Calculations on O3-NaCoO2 in R-3m (+1.6% uniaxial strain along [1-100]) with r2SCAN yield a mean transverse strain of -0.371 %.
With PBE, we obtain for LaAlO₃ (lanthanum aluminum oxide) in I4/mcm (+2% uniaxial strain along [001]) a mean transverse strain of -0.565 %.
Calculations on Sc₂In₃GaN₆ in P4mm (+1.2% uniaxial strain along [001]) with PBE yield a mean transverse strain of -0.341 %.
With PBE, we obtain for In₂CO in R3̄m (-2.4% uniaxial strain along [0001]) a mean transverse strain of 0.538 %.
With PBE+D3(BJ), we obtain for BiSbSe₃ in R3m (-0.5% uniaxial strain along [11-20]) a mean transverse strain of 0.164 %.
With PBEsol, we obtain for SiGe7 in P3m1 (-4.5% uniaxial strain along [0001]) a mean transverse strain of 0.932 %.
Calculations on CoPd in P6̄m2 (-0.75% uniaxial strain along [0001]) with PBEsol yield a mean transverse strain of 0.196 %.
Calculations on Mg₂ZnO₃ in P3̄m1 (+2% uniaxial strain along [0001]) with PBE yield a mean transverse strain of -0.371 %.
With PBE+D3(BJ), we obtain for Bi₂Sb₂S₃Se₃ in R3m (+0.5% uniaxial strain along [1-100]) a mean transverse strain of -0.166 %.
Calculations on FeCoNi in P3m1 (+1.5% uniaxial strain along [0001]) with PBEsol yield a mean transverse strain of -0.326 %.
Calculations on CdZnS₂ in P3m1 (-3.6% uniaxial strain along [0001]) with PBEsol yield a mean transverse strain of 1.207 %.
Calculations on RuCoNiSi₆ in P3m1 (-1% uniaxial strain along [1-100]) with PBEsol yield a mean transverse strain of 0.348 %.
With PBEsol, we obtain for WC-type molybdenum monophosphide (-0.8% uniaxial strain along [0001]) a mean transverse strain of 0.267 %.
With PBEsol, we obtain for CoNiCu in I4mm (-0.5% uniaxial strain along [110]) a mean transverse strain of 0.191 %.
With PBEsol, we obtain for CoZnTe₂ in R3m (+3% uniaxial strain along [1-100]) a mean transverse strain of -1.006 %.
With PBE+D3(BJ), we obtain for In₄TeSe₂S in P3m1 (-2.4% uniaxial strain along [1-100]) a mean transverse strain of 0.659 %.
Calculations on WMoSe₂Te₂ in P3m1 (+1.5% uniaxial strain along [11-20]) with rev-vdW-DF2 yield a mean transverse strain of -0.294 %.
With r2SCAN, we obtain for GeScBiTe₄ in I4̄m2 (+2% uniaxial strain along [001]) a mean transverse strain of -0.151 %.
Calculations on ZrMoCN in P3m1 (-1.5% uniaxial strain along [0001]) with r2SCAN yield a mean transverse strain of 0.889 %.
With PBEsol, we obtain for CdHgSeTe in P3m1 (-1% uniaxial strain along [0001]) a mean transverse strain of 0.303 %.
With PBEsol, we obtain for TiCoNiSi6 in P3m1 (-2% uniaxial strain along [1-100]) a mean transverse strain of 0.656 %.
With PBE+D3(BJ), we obtain for PtS₂ (platinum(IV) sulfide) in P3̄m1 (+1.6% uniaxial strain along [1-100]) a mean transverse strain of -0.680 %.
Calculations on CrFeB₄ in P6̄m2 (-2% uniaxial strain along [1-100]) with PBEsol yield a mean transverse strain of 0.574 %.
With rev-vdW-DF2, we obtain for Ge₂SbScTe₅ in P3m1 (+2% uniaxial strain along [1-100]) a mean transverse strain of -0.529 %.